* amorphous InGaZnO4, O atom (bonded to 2 In and 1 Ga; 3.53 Å from the defect) at interstitial H (charge -1; as a hydroxyl; nearest metals Ga at 2.6 Å, Zn at 2.6 Å, Zn at 2.8 Å, In at 2.9 Å and In at 3.1 Å): r2SCAN (remark: not checked against measurements; a learned potential made the glass; metals trap two of the electrons, and in HSE06 such forms are almost never as stable as charge +1; without the cell's charged background, about 0.2 eV higher per unit of positive charge; with the core hole its sign may differ) initial-state O 1s binding energy relative to the average for oxygen in the defect-free film -0.48 eV, initial-state O 1s core-level shift (CLS) from the same atom's binding energy in the pristine structure -0.37 eV